Computed values

P42/nmc tetragonal HfO$_{2}$ containing 3.12% barium and 3.12% molybdenum on the metal sites, fully relaxed Hf$_{30}$BaMoO$_{64}$ supercell, one special quasi-random structure / HSE06 on r2SCAN+rVV10 geometries (remark: not checked against measurements) / highest filled level relative to the polar Pca21 phase's (aligned at the anions) -0.30 eV / lowest empty level relative to the polar Pca21 phase's (aligned at the anions) 0.51 eV
(101) surface of α-cristobalite SiO$_{2}$ with a single-silanol density of 4.9 nm⁻², etch step (*CH2)Si(CH3)3 + HF(g) → *CH3 + SiF(CH3)3(g) (HF breaking the last Si-C back bond), 1.63 nm² surface cell / transition-state theory on r2SCAN+rVV10 (remark: this method missed its lab check on barriers) / log10 of the rate of crossing the barrier in s⁻¹ (from the gas at 1 Torr, per free site, 25 °C) -10.3 / log10 of the rate of crossing the barrier in s⁻¹ (from the gas at 1 Torr, per free site, 250 °C) -5.0 / log10 of the rate of crossing the barrier in s⁻¹ (from the gas at 1 Torr, per free site, 600 °C) -2.2 / log10 of the rate constant of crossing the barrier in s⁻¹ (from the adsorbed state, 25 °C) -10.1 / log10 of the rate constant of crossing the barrier in s⁻¹ (from the adsorbed state, 250 °C) -0.4 / log10 of the rate constant of crossing the barrier in s⁻¹ (from the adsorbed state, 600 °C) 4.8
a-HfO$_{2}$ on a-InGaZn$_{4}$O$_{7}$, O atom (bonded to 1 Ga at 1.80 Å and 2 Zn at 1.91 to 2.00 Å; 0.8 Å from the defect's centre; 2.6 Å into the amorphous InGaZn4O7 from the interface) at an O vacancy (charge +2; 2.0 Å into the amorphous InGaZn4O7 from the interface) in a stack / PBEsol ΔSCF on HSE06 geometries (remark: atoms' shifts narrowly missed their lab check; one small model of the interface; includes a wider rearrangement of the stack; atoms move off their sites) / core-level O 1s binding-energy shift (relative to the same atom without the defect) 0.25 eV / initial-state part of the O 1s shift (relative to the same atom without the defect) 0.09 eV / final-state (screening) part of the O 1s shift (relative to the same atom without the defect) 0.16 eV
acetic acid adsorbed on bare NiO(100), coverage 0.73 per nm², intact / r2SCAN+rVV10 (remark: no Hubbard U; at best metastable, as a reacted form is lower in r2SCAN+rVV10) / net Bader charge on the adsorbate -0.04 e / vacuum level shift on adsorption -0.28 eV / magnitude of the adsorbate's Hirshfeld spin moment 0.03 μB